First-principles data

When CHOH* → CH* + OH* on Mo(110) is calculated with optB88-vdW//rev-vdW-DF2 (remark: the same calculation in rev-vdW-DF2 missed its lab check), the activation barrier from the adsorbed reactant is 0.16 eV.
When the point defect B_i in 3R-MoS2 in R3m, no. 160 is calculated with HSE, the distance from the B atom to its nearest neighbour, S (charge +1) is 1.86 Å, the distance from the B atom to its nearest neighbour, S (charge 0) is 1.68 Å and the distance from the B atom to its nearest neighbour, S (charge -1) is 1.71 Å.
When the gas-phase EI fragmentation pathway TiCl2Br2 + e⁻ → TiClBr2 + Cl⁺ + 2e⁻ is calculated with ωB97M-V//ωB97X-D3(BJ) (remark: not checked against measurements), the thermochemical threshold energy at 0 K is 16.59 eV.
We ran HSE06 on r²SCAN geometries on Cu on Cd's site at the I2 stacking fault on (0001) in CdS in P63mc (charge -1) (remark: not checked against measurements) and found that its segregation energy (on the site nearest the fault plane, negative if bound, from the side of the polar fault on which the guest's energy is lower) is 0.025 eV and its segregation energy (on the lowest site near the fault, negative if bound, from the side of the polar fault on which the guest's energy is lower) is 0.002 eV.
When the band of the bend of NH bonded to two Si (the higher in wavenumber of 2 such; one mode per cell) at the reacting site before the step N-H* + SiMe2(NMe2)2 → N-SiMe2(NMe2)* + HNMe2 on β-phase Si3N4 (0001) surface with areal densities of 6.0 NH2/nm² and 6.0 NH/nm² (1.5 nm² supercell) is calculated with rev-vdW-DF2 (remark: not checked against measurements), the infrared intensity (per cell, field normal to the surface) is 8.3 km/mol.
We ran HSE on a nearest-neighbor Sn_Si–C_O pair in alpha-quartz SiO2 in P3_221, no. 154 (charge -1, spin 1/2, about C1 symmetry, nucleus: O with 2 Si at 1.60 to 1.64 Å, 2.81 Å from the atom with the most spin) and found that its net p spin on the atom (in its PAW sphere) is 0.024 electrons.
When an isolated Rh adatom on Rh(111) with 0.25 ML of W substituted into the surface layer is calculated with transition-state theory on r²SCAN+rVV10 with PBEsol's prefactor (remark: not checked against measurements; the program warned about an electronic state; the slab's magnetism may be an artefact; the added element's arrangement is assumed), the rate per path of hopping in the easiest direction (25 °C) is 1.9e-05 s⁻¹, the rate per path of hopping in the easiest direction (100 °C) is 0.051 s⁻¹, the rate per path of hopping in the easiest direction (250 °C) is 430 s⁻¹ and the rate per path of hopping in the easiest direction (400 °C) is 64000 s⁻¹.
We ran ωB97M-V//ωB97X-D3(BJ) on WCl5(OH2) → WCl5 + H2O (gas phase) (remark: not checked against measurements) and found that its bond dissociation energy at 0 K is 0.64 eV.
When a free-standing wire, 1.15 nm across and running along [100], of rhodium silicide (RhSi) in P2_13, no. 198 (38-atom Rh19Si19 repeat unit) is calculated with PBEsol on rescaled r²SCAN geometries (remark: not checked against measurements), the excess energy over the bulk crystal (0 K) is 0.549 eV/atom and the excess energy per nominal surface area (0 K) is 1.98 J/m².
We ran ωB97X-D3(BJ) on the product complex of the gas-phase protolysis MoF6 + (CH3)2NNH2 → Mo(CH3N(CH3)NH)F5 + HF (S = 0) and found that its H-F distance (bond that the reaction forms) is 0.95 Å and its H-F Mayer bond order (bond that the reaction forms) is 0.89.
We ran ωB97X-D3(BJ) on gaseous RhMe2⁻ (singlet, anion of: dimethylrhodium) and found that its Hirshfeld charge on the Rh atom is -0.26 e and its Hirshfeld charge on each methyl ligand is -0.37 e.
We ran RPBE ΔSCF on r²SCAN+rVV10 geometries on a surface Co atom (bonded to 7 Si, and to In of the adsorbate; 0.6 Å below the adsorbate-free surface's top heavy atom) beside reacted InCl3 (split into Cl2In (on Co and Si) and Cl (on Co and Si)) on uncovered (111) face of CoSi2 with a terminal silicon–cobalt–silicon trilayer (θ = 0.91 nm⁻²) (remark: its lab check passed, but had no case like this; its calibration, in a metal, may not carry over; other products may be lower) and found that its core-level Co 2p3/2 binding energy (from the Fermi level, calibrated to one measured line) is 778.45 eV.